Crystal	Space group	Theory	Colour CIELAB (L*)	Colour CIELAB (a*)	Colour CIELAB (b*)	Colour CIELAB (C*)
barium magnesium germanide (BaMg2Ge2)	P4/nmm	r2SCAN meta-GGA	69	-2	-11	11